Within PET-OMat-S (machine-learned potential), orthorhombic Lu$_3$NiGa$_2$In$_2$Ge (space group Amm2) is found to have a volume of 20.1 Å³/atom.
Within MACE-MPA-0 (machine-learned potential), Ho2SbO2 (space group I4/mmm) is found to have a formation enthalpy of -2.85 eV per atom.
Within r2SCAN+SOC, the (101) surface of tetragonal RuIr$_5$Ga$_4$ (space group P4/mmm) (film 11.2 angstroms in thickness) (remark: doubtful: it includes the strain energy of another functional's geometry) is found to have a γ$_{surf}$ of 1.99 J/m^2.
Within r2SCAN+rVV10, rhombohedral Nb$_3$N$_2$ (space group R$\bar{3}$c) is found to have an electronic density of states near the Fermi level (within about 0.4 eV) of 0.428 states/eV per atom.